Calculated properties

compound & method & remark & migration energy of the substitutional copper–rhodium vacancy complex along [1$\bar{1}$0] [eV] & migration energy of the substitutional copper–rhodium vacancy complex along [11$\bar{2}$] [eV] \\
\hline
Cu diffusion along the Σ3 (111)[1-10] symmetric tilt grain boundary in fcc Rh & DFT-PBEsol & the same calculation in r2SCAN missed its lab check & 1.60 & 1.60 \\